Calculated properties

| compound | system | method | relative contribution of the named vibration to the band [%] |
|---|---|---|---|
| α-cristobalite SiO2(101) slab bearing 4.9 single silanols (≡Si-OH) per square nanometer of surface | band of the twist of SiH2 bonded to I and O (mixed with the rock of SiH2 bonded to I and O; one mode per cell) at the reacting site before the step O-SiH2I* + H2O → O-SiH2(OH)* + HI (earlier: SiH2I2 binds at O-H and loses I as HI), 1.6 nm² supercell | r²SCAN+rVV10 | 62 |